Calculated properties

* bare β-Ga2O3(010), surface O atom (bonded to Ga, and to Cl of the adsorbate; 0.3 Å above the adsorbate-free surface's top heavy atom) beside reacted Cl2 (split into Cl (on O) and Cl (on Ga)), coverage 0.73 per nm²: r2SCAN+rVV10 (remark: the surface is metastable, as it has a lower form; other products may be lower) d(O–Ga) 1.93 Å, oxygen–chlorine bond distance to the adsorbate 1.69 Å